DFT results

* monoclinic LiMnOsO<sub>6</sub> (C2, no. 5): DFT (r2SCAN) absolute value of the spin moment μ<sub>S</sub> at the Mn site (SOC included) 2.42 μB, absolute value of the spin moment μ<sub>S</sub> at the Os site (SOC included) 0.37 μB
* SrPd6As4 (P-6m2): DFT (r2SCAN) (remark: metallic, and in good metals electrons carry most of the heat) Pugh's ratio B/G 4.48, longitudinal elastic wave velocity (v<sub>l</sub>) 4.30 km s⁻¹, S-wave velocity V<sub>S</sub> 1.78 km s⁻¹, mean sound speed 2.02 km s⁻¹, θ<sub>D</sub> 232 K, κ<sub>ph</sub>,min 0.65 W m-1 K-1
* rhombohedral Co<sub>2</sub>FePaO<sub>6</sub> (R3, no. 146): hybrid DFT (HSE06) calculated bandgap 3.03 eV
* monoclinic KPu<sub>2</sub>F<sub>8</sub> (C2/m, no. 12): DFT (r2SCAN) shear elastic modulus 23.7 GPa, E 62.4 GPa, negative ratio of transverse to axial strain 0.32, density 6.80 g/cc, bulk modulus of elasticity 52.6 GPa, elastic anisotropy index Aᵁ 3.3
* tetragonal Ta<sub>3</sub>Be<sub>2</sub> (P4/mbm, no. 127): DFT (r2SCAN) electron occupation of the 5d subshell per tantalum atom 3.9, occupied Ta 5d band center relative to the Fermi level -1.56 eV
* rhombohedral Sc<sub>4</sub>RhPdCu<sub>2</sub> (R-3m, no. 166): DFT (r2SCAN) ρλ along the worst axis 11.0 ×10⁻¹⁶ Ω m²
* trigonal Ca<sub>4</sub>Ag<sub>3</sub>Au<sub>2</sub> (P-3m1, no. 164): DFT (r2SCAN) light transmittance τ<sub>v</sub> of a 10 nm layer 40 %, energy width ΔE of the hyperbolic window 0.00 eV, average interband contribution to Im(ε) in the 800–2500 nm range 39
* orthorhombic Y<sub>2</sub>Zn<sub>5</sub>Ga (Cmcm, no. 63): DFT (r2SCAN) (remark: metallic, and in good metals electrons carry most of the heat) Pugh's ratio B/G 1.86, longitudinal elastic wave velocity (v<sub>l</sub>) 4.72 km s⁻¹, S-wave velocity V<sub>S</sub> 2.64 km s⁻¹, mean sound speed 2.94 km s⁻¹, θ<sub>D</sub> 331 K, κ<sub>ph</sub>,min 0.80 W m-1 K-1
* tetragonal La<sub>2</sub>CoTi<sub>3</sub>O<sub>10</sub> (I-4m2, no. 119): r²SCAN+U shifted to the HSE06 gap direct-transition absorption onset at α = 1 × 10⁴ cm⁻¹ 3.97 eV, calculated absorption edge offset above E<sub>g</sub> 0.75 eV, direct-transition absorption onset at α = 10 × 10⁴ cm⁻¹ 4.56 eV, linear absorption coefficient (direct transitions, 589 nm) 0.00 per μm, ideal solar cell efficiency for a 0.5 μm thick absorber with direct absorption only 0.2 %
* tetragonal MnNiIr<sub>2</sub> (I4/mmm, no. 139): DFT (r2SCAN) calculated band-gap energy (incl. SOC) 0.00 eV
* hexagonal Zr<sub>5</sub>SnSb<sub>3</sub> (P6<sub>3</sub>/mcm, no. 193): DFT (r2SCAN) ε<sub>1</sub> at 633 nm -0.20, imaginary part of the dielectric function at 633 nm 18
* C3H7CoNO7 (P2_12_12_1): r²SCAN+U+rVV10 largest sphere-integrated spin magnetisation 2.62 μB, average spin splitting within 1 eV below the valence band maximum 0.011 eV, mean spin-splitting energy over the first 1 eV of the unoccupied bands 0.003 eV, stabilization energy of the best altermagnetic state over the best competing magnetic state 0.8 meV per magnetic atom
* monoclinic NiRhTe<sub>4</sub> (C2/m, no. 12): r²SCAN+rVV10 incompressibility 55 GPa
* monoclinic Pr<sub>2</sub>MgPdO<sub>6</sub> (P2<sub>1</sub>/c, no. 14): DFT (r2SCAN) minimum Pd–O interatomic distance 2.00 Å, minimum Mg–O interatomic distance 2.04 Å, minimum Pr–O interatomic distance 2.39 Å
* SnClF (Pnma): r²SCAN+rVV10 E(VB) − E(VB−1) 0.00 eV
* rhombohedral K<sub>2</sub>Mn<sub>3</sub>(HPO<sub>3</sub>)<sub>4</sub> (R-3m, no. 166): hybrid DFT (HSE06) calculated bandgap 5.85 eV